Calculated properties

non-crystalline Ga-Zn oxide of metal composition Ga:Zn = 5:1, Zn atom (bonded to 4 O; 3.91 Å from the defect) at interstitial H (charge -1; as a hydroxyl; nearest metals Ga at 2.4 Å, Ga at 2.5 Å, Ga at 2.6 Å, Ga at 2.6 Å and Ga at 2.9 Å) by r2SCAN meta-GGA (remark: such values missed their lab check; a learned potential made the glass; metals trap two of the electrons; includes a lasting rearrangement of the glass) => C_Q(⁶⁷Zn) 21.1 MHz, quadrupole asymmetry parameter η 0.89
bixbyite In2O3 (Ia-3), N on O's site next to Zn on In's site, charge +3, spin 1/2, on the In site with 6 O at a mean 2.19 Å, about C1 symmetry, nucleus: O with 1 N at 1.33 Å and 2 In at 2.29 to 2.31 Å, 1.33 Å from the atom with the most spin, mean of 2 alike by HSE06 hybrid DFT => isotropic hyperfine interaction with the oxygen-17 nucleus -17.0 MHz, anisotropic ¹⁷O hyperfine coupling constant b (A∥ = a + 2b) -28.4 MHz, CQ(¹⁷O) -11.7 MHz, η 0.59, net spin within the atom's Voronoi cell 0.154 electrons, s contribution to the site's PAW-sphere spin magnetisation 0.003 electrons
O vacancy near the interface of SiO2 on Si-strained Si0.75Ge0.25(001), 0.9 Å into the Si0.75Ge0.25 from interface 1, total charge 0, reaction: Si-Si + HCl → Si-Cl + H-Si by HSE06 hybrid DFT (remark: one path at one site in one model; not checked against measurements) => energy of the reaction-path starting point relative to the neutral site and HCl at infinite separation 0.77 eV, energy of the final state with respect to the neutral site plus free HCl -0.37 eV
Ag (Fm-3m), interstitial C at the 1/2⟨110⟩ edge dislocation, Burgers vector 1/2⟨110⟩, line along ⟨112⟩, glide plane (111), one defect per 9.9 Å of line by DFT (PBEsol) => nearest-neighbor distance of C in the bulk 2.14 angstrom, Löwdin atomic charge on C (bulk) -1.22 e
SF6 on Si0.5Ge0.5(100) where every dimer has OH on its Si atom and H on its Ge atom, these alternating sides along the row, molecularly adsorbed at 0.82 per nm² by ωB97M-V//r2SCAN+rVV10 (remark: not checked against measurements; one random arrangement of the alloy; at best metastable, as a reacted form is lower in r2SCAN+rVV10) => energy of adsorption, negative when adsorption is favorable -0.26 eV
monoclinic HfO2 (#14), defect pair of barium on the hafnium site and tantalum on the hafnium site, M_tot = 0 μ_B at q = +1, M_tot = 1 μ_B at q = 0 by DD-r2SCAN (remark: one charge is never the lowest (negative U); from an extrapolated curve; such barriers missed their lab check, and real ones can be far lower) => classical barrier to electron trapping by the defect in charge state +1, from configuration-coordinate curves 0.04 eV, Marcus barrier for electron capture in charge state +1 0.15 eV
δ-phase ZnCl2(100), reaction Zn(PEt3)2* + 2 Cl* → Zn vacancy + ZnCl2(PEt3)2(g) at a top Zn atom (originally bonded to 4 Cl), periodic surface cell, 1.82 nm² in area by RPBE//r2SCAN+rVV10 (remark: not checked against measurements) => energy to desorb the etch product -0.56 eV
amorphous In-Ga-Zn oxide (In:Ga:Zn = 5:1:6), Zn atom (neighbours O at 1.98, 1.99 and 2.04 Å; H at 1.72 Å; nearest metal Zn at 2.95 Å; 1.72 Å from the defect) at an O vacancy holding one H (charge 0; as H on metal; the missing O was bonded to 1 In, 1 Ga and 2 Zn; nearest metals Ga at 1.6 Å, In at 2.0 Å, Zn at 2.6 Å, Zn at 2.7 Å and Zn at 2.7 Å) by HSE06 on r2SCAN geometries (remark: not checked against measurements; a learned potential made the glass; it may ionize in a larger cell; the isotropic part lacks core polarization; this form is never the stable one in HSE06) => contact hyperfine coupling to the Zn-67 nucleus 30.0 MHz, principal ⁶⁷Zn HFCC (smallest in magnitude) 27.7 MHz, principal ⁶⁷Zn hyperfine coupling constant of intermediate magnitude 28.0 MHz, largest-magnitude principal value of the ⁶⁷Zn hyperfine tensor 34.3 MHz